Computed values

L12 trinickel aluminide, Nb_Ni, 1 out of 24
functional: DFT (r2SCAN)
remark: doubtful
total spin magnetic moment of the cell: 2.887 μ_B

gupeiite (triiron silicide)
functional: MS2
remark: doubtful: the cells may be in different spin or electronic states, so their differences needn't come from the stated change
density of electronic states g(E) within roughly 0.4 eV on either side of the Fermi level: 0.746 states/eV per atom
spin polarisation in the vicinity of the Fermi level: 63.13 %

FeCo2Pt5Ni2 in P2/m
functional: EAM (force field)
remark: without LO-TO splitting
highest Γ-point phonon frequency: 244 1/cm

ScCd3InO6 in R3m
functional: HSEsol
calculated widest band gap in the vicinity of the Fermi level: 1.629 eV
calculated HOMO-LUMO gap: 1.629 eV